Calculated properties

PW91 gives BaSrHfTiO6 in F-43m (remark: doubtful: it includes the strain energy of another functional's geometry) an enthalpy of formation of -3.49 eV atom⁻¹.
PET-MAD-S 1.6 (machine-learned potential) gives AlB$_{2}$Sb$_{3}$ in Fmm2 (remark: doubtful: it includes the strain energy of another functional's geometry) an enthalpy of formation of 0.75 eV atom⁻¹.
DFT (PBE) predicts that Na$_{6}$CTe in P-6m2 has an enthalpy of formation of 0.18 eV atom⁻¹.
AM05 predicts that rutile GeO2 in P42/mnm (remark: doubtful: it includes the strain energy of another functional's geometry) has an enthalpy of formation of -1.64 eV atom⁻¹. In experiments on it, the formation enthalpy is -138.7 kcal/mol (tetragonal, 298 K).
DFT (LDA) gives Cd3S2Se in P3m1 an enthalpy of formation of -0.63 eV atom⁻¹.
revPBE gives Ga$_{2}$GeSiO$_{7}$ in Cm (remark: doubtful: it includes the strain energy of another functional's geometry) an enthalpy of formation of -1.74 eV atom⁻¹.
DFT (r2SCAN) gives TiNb2N3 in I4/mmm an enthalpy of formation of -1.43 eV atom⁻¹.
DFT (r2SCAN) predicts that PtAu in Pm-3m has an enthalpy of formation of 0.12 eV atom⁻¹.
DFT (LDA) gives GaSbTe$_{3}$ in C2/m (remark: doubtful: it includes the strain energy of another functional's geometry) an enthalpy of formation of -0.07 eV atom⁻¹.
r2SCAN+rVV10 gives ordered WS$_{0.75}$Se$_{1.25}$ in P3m1 (remark: doubtful: it includes the strain energy of another functional's geometry) an enthalpy of formation of -0.72 eV atom⁻¹.
DFT (PBE) gives AlGaLa$_{2}$O$_{6}$ in R-3 (remark: doubtful: it includes the strain energy of another functional's geometry) an enthalpy of formation of -2.96 eV atom⁻¹.
MACE-MPA-0 (machine-learned potential) predicts that Tl$_{6}$Mo in Fm-3m has an enthalpy of formation of 0.49 eV atom⁻¹.
optB88-vdW predicts that NaPdSi2 in Cmcm has an enthalpy of formation of -0.15 eV atom⁻¹.
revTPSS predicts that GST in Cm (remark: doubtful: it includes the strain energy of another functional's geometry) has an enthalpy of formation of -0.08 eV atom⁻¹. Measurements on Ge2Sb2Te5 (layered tetradymite-like, P-3m1) find a formation enthalpy of -96.16 kJ/mol (298 K, silver-saturated, extrapolated from 455-505 K, EMF of galvanic cells).
DFT (LDA) predicts that Mg5S3Se2 in I-4m2 (remark: doubtful: it includes the strain energy of another functional's geometry) has an enthalpy of formation of -1.33 eV atom⁻¹.
DFT (PBEsol) predicts that HfAl$_{2}$SrO$_{6}$ in P4/mmm has an enthalpy of formation of -3.00 eV atom⁻¹.